| Compound | Space group | System | Theory | Theoretical band-gap energy [eV] | measured |
|---|---|---|---|---|---|
| SrGa2O4 | P21 | - | r2SCAN+D3(BJ) | 3.75 | SrGa2O4 (phase not stated): optical gap = 4.7 eV (optical absorption) |
| orthorhombic YCo2Ni2Sn | Cmmm, #65 | - | HSEsol | 0.00 | - |
| monoclinic YInGe2O7 | C2, #5 | +1% equibiaxial strain in (001) | HISS | 5.70 | - |
| Y2LaSi6 | P6/mmm | - | OFR2 | 0.00 | - |
| Ba2SrSb2 | P-3m1 | - | DFT-PBEsol | 0.18 | - |
| trigonal Sc2O2Se | P-3m1, #164 | - | HSE03 | 1.86 | - |
| orthorhombic Mn2Mo | Fmmm, #69 | - | DFT-PBEsol | 0.00 | - |
| cubic Ga2Ge2O7 | Fd-3m, #227 | - | hybrid DFT (HSE06) | 2.87 | - |
| rhombohedral Cd5SSe2Te2 | R3m, #160 | - | hybrid DFT (HSE06) | 1.01 | - |
| monoclinic Ca6Se3O2 | C2/m, #12 | +0.5% equibiaxial strain in (001) | LAK | 0.55 | - |
| MoRu4Al3 | P4/mmm | - | r2SCAN+rVV10 | 0.00 | - |
| clinosafflorite (CoAs2) | - | -0.5% [010] uniaxial strain | hybrid DFT (HSE06) | 0.27 | unstrained CoAs2 (P21/c): band gap = 0.35 eV (thermal gap, approximate) |